{"compound": "triclinic CsS3", "space_group": "P-1", "method": "r2SCAN+rVV10", "elastic constant (C44) [GPa]": 10.2, "elastic constant (C55) [GPa]": 11.3, "elastic constant (C66) [GPa]": 7.5, "elastic constant (C14) [GPa]": -1.6, "elastic constant (C15) [GPa]": 1.2, "elastic constant (C16) [GPa]": 0.2}
{"compound": "orthorhombic La2FeSn4", "space_group": "Amm2", "method": "r²SCAN", "elastic constant (C44) [GPa]": 33.8, "elastic constant (C55) [GPa]": 34.3, "elastic constant (C66) [GPa]": 38.4}
{"compound": "orthorhombic silver thioaluminate", "space_group": "Pna21", "method": "r²SCAN", "elastic constant (C11) [GPa]": 91.8, "elastic constant (C12) [GPa]": 55.6, "elastic constant (C13) [GPa]": 50.1, "elastic constant (C22) [GPa]": 96.0, "elastic constant (C23) [GPa]": 53.2, "elastic constant (C33) [GPa]": 119}
{"compound": "orthorhombic caesium hydroxide", "space_group": "Pnma", "method": "r²SCAN", "elastic constant (C11) [GPa]": 31.3, "elastic constant (C12) [GPa]": 16.7, "elastic constant (C13) [GPa]": 16.5, "elastic constant (C22) [GPa]": 39.7, "elastic constant (C23) [GPa]": 11.0, "elastic constant (C33) [GPa]": 35.7}
{"compound": "monoclinic ThSe2Cl2", "space_group": "C2/m", "method": "r2SCAN+rVV10", "elastic constant (C46) [GPa]": -0.6}
{"compound": "La2PdZn2", "space_group": "C2/m", "method": "r²SCAN", "elastic constant (C11) [GPa]": 88.1, "elastic constant (C12) [GPa]": 48.5, "elastic constant (C13) [GPa]": 42.2, "elastic constant (C22) [GPa]": 90.0, "elastic constant (C23) [GPa]": 55.8, "elastic constant (C33) [GPa]": 83.2}
{"compound": "orthorhombic Ta3V2W3", "space_group": "Immm", "method": "r²SCAN", "elastic constant (C44) [GPa]": 91.5, "elastic constant (C55) [GPa]": 75.2, "elastic constant (C66) [GPa]": 78.2}
{"compound": "Co8Ni", "space_group": "I4/mmm", "method": "r²SCAN", "elastic constant (C11) [GPa]": 377, "elastic constant (C12) [GPa]": 61.3, "elastic constant (C13) [GPa]": 170, "elastic constant (C33) [GPa]": 285, "elastic constant (C44) [GPa]": 156, "elastic constant (C66) [GPa]": 56.0}
{"compound": "monoclinic HfZrNiP", "space_group": "P21/m", "method": "r²SCAN", "elastic constant (C11) [GPa]": 324, "elastic constant (C12) [GPa]": 108, "elastic constant (C13) [GPa]": 98.6, "elastic constant (C22) [GPa]": 289, "elastic constant (C23) [GPa]": 123, "elastic constant (C33) [GPa]": 256}
{"compound": "orthorhombic K2AlF5·H2O", "space_group": "Cmcm", "method": "r²SCAN", "elastic constant (C44) [GPa]": 29.4, "elastic constant (C55) [GPa]": 5.1, "elastic constant (C66) [GPa]": 5.1}
{"compound": "monoclinic Sc4SiTe3", "space_group": "P2/c", "method": "r²SCAN", "elastic constant (C46) [GPa]": 10.0}
{"compound": "tetragonal MnNi2Cu", "space_group": "P4/mmm", "method": "r²SCAN", "elastic constant (C11) [GPa]": 243, "elastic constant (C12) [GPa]": 128, "elastic constant (C13) [GPa]": 151, "elastic constant (C33) [GPa]": 220, "elastic constant (C44) [GPa]": 124, "elastic constant (C66) [GPa]": 108}
{"compound": "monoclinic NiMn5O12", "space_group": "C2/m", "method": "r2SCAN+U+rVV10", "elastic constant (C46) [GPa]": -5.3}
{"compound": "tetragonal Sr2Pd3ZnGa4", "space_group": "P-4m2", "method": "r²SCAN", "elastic constant (C11) [GPa]": 117, "elastic constant (C12) [GPa]": 49.0, "elastic constant (C13) [GPa]": 72.8, "elastic constant (C33) [GPa]": 102, "elastic constant (C44) [GPa]": 27.0, "elastic constant (C66) [GPa]": 11.7}
{"compound": "tetragonal Sc4TiAl5", "space_group": "P4/mmm", "method": "r²SCAN", "elastic constant (C11) [GPa]": 100, "elastic constant (C12) [GPa]": 84.0, "elastic constant (C13) [GPa]": 73.4, "elastic constant (C33) [GPa]": 113, "elastic constant (C44) [GPa]": 97.6, "elastic constant (C66) [GPa]": 106}
{"compound": "monoclinic Y6SnAs2Te3", "space_group": "C2/m", "method": "r2SCAN+rVV10", "elastic constant (C46) [GPa]": -9.0}
{"compound": "Sr2Ir4AlSi3", "space_group": "P-4m2", "method": "r²SCAN", "elastic constant (C11) [GPa]": 233, "elastic constant (C12) [GPa]": 109, "elastic constant (C13) [GPa]": 110, "elastic constant (C33) [GPa]": 193, "elastic constant (C44) [GPa]": 67.8, "elastic constant (C66) [GPa]": 81.6}
{"compound": "trigonal YbCd2Sb2", "space_group": "P-3m1", "method": "r2SCAN+rVV10", "elastic constant (C11) [GPa]": 83.2, "elastic constant (C12) [GPa]": 40.2, "elastic constant (C13) [GPa]": 30.2, "elastic constant (C33) [GPa]": 76.5, "elastic constant (C44) [GPa]": 18.8, "elastic constant (C14) [GPa]": 2.6}
{"compound": "Sc2ZnAl2", "space_group": "C2/m", "method": "r²SCAN", "elastic constant (C11) [GPa]": 163, "elastic constant (C12) [GPa]": 50.1, "elastic constant (C13) [GPa]": 33.5, "elastic constant (C22) [GPa]": 145, "elastic constant (C23) [GPa]": 63.9, "elastic constant (C33) [GPa]": 135}
{"compound": "orthorhombic K2SnTe3", "space_group": "Cmce", "method": "r2SCAN+rVV10", "elastic constant (C44) [GPa]": 12.7, "elastic constant (C55) [GPa]": 11.4, "elastic constant (C66) [GPa]": 5.8}
{"compound": "monoclinic ZrIn5", "space_group": "Cm", "method": "r²SCAN", "remark": "elastically unstable", "elastic constant (C44) [GPa]": -15.6, "elastic constant (C55) [GPa]": 17.7, "elastic constant (C66) [GPa]": 16.5, "elastic constant (C15) [GPa]": -3.6, "elastic constant (C25) [GPa]": 1.3, "elastic constant (C35) [GPa]": -3.5}
{"compound": "orthorhombic Ca3AsN", "method": "r²SCAN", "elastic constant (C11) [GPa]": 125, "elastic constant (C12) [GPa]": 28.5, "elastic constant (C13) [GPa]": 35.1, "elastic constant (C22) [GPa]": 136, "elastic constant (C23) [GPa]": 37.5, "elastic constant (C33) [GPa]": 125}
{"compound": "tetragonal Mg5NiRh4", "space_group": "P4/mmm", "method": "r²SCAN", "elastic constant (C11) [GPa]": 181, "elastic constant (C12) [GPa]": 89.0, "elastic constant (C13) [GPa]": 89.8, "elastic constant (C33) [GPa]": 185, "elastic constant (C44) [GPa]": 77.1, "elastic constant (C66) [GPa]": 80.1}
{"compound": "rhombohedral Pb8Cd(BO3)6", "space_group": "R-3", "method": "r²SCAN", "elastic constant (C15) [GPa]": 3.0}
{"compound": "trigonal Fe3B7O13F boracite", "method": "r2SCAN+U", "elastic constant (C11) [GPa]": 282, "elastic constant (C12) [GPa]": 124, "elastic constant (C13) [GPa]": 81.1, "elastic constant (C33) [GPa]": 222, "elastic constant (C44) [GPa]": 84.0, "elastic constant (C14) [GPa]": -18.7}
{"compound": "Al19CrO30", "space_group": "P1", "method": "r2SCAN+U", "elastic constant (C24) [GPa]": -21.9, "elastic constant (C25) [GPa]": 2.1, "elastic constant (C26) [GPa]": 1.1, "elastic constant (C34) [GPa]": 5.7, "elastic constant (C35) [GPa]": -3.9, "elastic constant (C36) [GPa]": 2.9}
{"compound": "triclinic NaAu(CN3S2)2·3H2O", "space_group": "P-1", "method": "r2SCAN+rVV10", "elastic constant (C11) [GPa]": 24.6, "elastic constant (C12) [GPa]": 8.4, "elastic constant (C13) [GPa]": 8.7, "elastic constant (C22) [GPa]": 36.8, "elastic constant (C23) [GPa]": 19.3, "elastic constant (C33) [GPa]": 50.2}
{"compound": "monoclinic ZnN2H4Te", "space_group": "P21", "method": "r2SCAN+rVV10", "remark": "elastically unstable", "elastic constant (C46) [GPa]": 1.0}
{"compound": "NiTi3V2(PO4)6", "space_group": "R3", "method": "r2SCAN+U", "elastic constant (C11) [GPa]": 239, "elastic constant (C12) [GPa]": 107, "elastic constant (C13) [GPa]": 91.5, "elastic constant (C33) [GPa]": 193, "elastic constant (C44) [GPa]": 69.1, "elastic constant (C14) [GPa]": -0.7}
{"compound": "RbYMgTe3", "space_group": "Cmcm", "method": "r2SCAN+rVV10", "elastic constant (C44) [GPa]": 4.2, "elastic constant (C55) [GPa]": 21.3, "elastic constant (C66) [GPa]": 16.1}
{"compound": "orthorhombic DyOsB4", "space_group": "Pbam", "method": "r²SCAN", "elastic constant (C11) [GPa]": 525, "elastic constant (C12) [GPa]": 112, "elastic constant (C13) [GPa]": 120, "elastic constant (C22) [GPa]": 523, "elastic constant (C23) [GPa]": 121, "elastic constant (C33) [GPa]": 478}
{"compound": "K2La2O(BO3)2", "space_group": "P21/c", "method": "r²SCAN", "elastic constant (C11) [GPa]": 134, "elastic constant (C12) [GPa]": 61.7, "elastic constant (C13) [GPa]": 53.3, "elastic constant (C22) [GPa]": 144, "elastic constant (C23) [GPa]": 53.3, "elastic constant (C33) [GPa]": 117}